Simulation summary

crystal, case, method, remark, harmonic vibrational wavenumber ν̃ [cm⁻¹]
amorphous SiO2 with a surface OH density of 4.1 nm⁻², "band of the C-C stretch of CH3 bonded to C (mixed with the wag of CH2 bonded to C and Si; one mode per cell) at the reacting site after the step O-H* + Si(nPr)(OMe)3 → O-Si(nPr)(OMe)2* + MeOH, 1.5 nm² surface cell", rev-vdW-DF2, "such values missed their lab check in r2SCAN+rVV10; one small patch, and a learned potential made the glass; the product may have lower forms", 1023
β-Si3N4(0001) covered with NH2 (6.0 nm⁻²) and NH (6.0 nm⁻²), "band of the antisymmetric N-C stretch of CH3 bonded to N (mixed with the skeletal bend at Si bonded to two C and two N; one mode per cell) at the reacting site after the step N-H* + SiMe2(NMe2)2 → N-SiMe2(NMe2)* + HNMe2, 1.5 nm² surface cell", rev-vdW-DF2, such values missed their lab check in r2SCAN+rVV10; the product may have lower forms, 1161